DFT results

Formula	Space group	Functional	Remark	N type limit below conduction band [eV]
trigonal Ca₃Al₃NbSi₂O₁₄	P321	r2SCAN with HSE06 band edges	only lower bounds	0.74